O_i point defect near the interface of a-HfO2 on a-InGa3Zn2O8 (1.1 Å into the amorphous InGa3Zn2O8 from interface 1, bonded to 1 Hf + 1 O at charge +2, bonded to 1 Ga + 1 Hf + 1 In at charge -2) was studied in hybrid DFT (HSE06) (remark: one site in one model; a metastable level; includes a wider rearrangement of the stack; not converged with the cell's size; this method missed its lab check; includes rebonding), where its unrelaxed trap level (-1 → -2, initial-state geometry) above the valence band top of amorphous InGa3Zn2O8 equals 3.78 eV, its Franck-Condon shift in the final state of the -1 → -2 charge transition equals 2.62 eV and its 1D configuration coordinate offset ΔQ, charge states -1/-2 equals 21.5 amu^½ Å.